Calculated properties

According to SevenNet-0 (machine-learned potential), GaTlF₆ [R3̄, No. 148] has an atomic volume of 15 Å3/atom. At the GGA-PBEsol level, wolframite-type WMgO₄ (+2.25% shear, axes [100] and [010]) shows a strain energy per atom of 0.768 meV atom⁻¹ and a shear stress of 1.012 GPa. According to r²SCAN, IrNi₇Ta₄ [C2/m, No. 12] has an atomic volume of 13 Å3/atom. At the LDA level, Cu₃Ti₃SiGe₂ [P6̄2m, No. 189] shows a formation enthalpy of -0.5 eV/atom.